Computed values

According to r²SCAN, LaScTaNbO8 (Cm) (remark: doubtful: it includes the strain energy of another functional's geometry) has a LaScTa2O8–LaScNb2O8 mixing energy (Cm endmembers as reference) of 0.488 meV per atom.